Computed values

compound & space group & theory & shear elastic modulus [GPa] & Young's modulus of elasticity [GPa] \\
\hline
TiMoTe4 & C2/m & r²SCAN+D4 & 16 & 40 \\
intermetallic Nb8Mo2Co2Pt3 & Pm & r2SCAN meta-GGA & 99 & 258 \\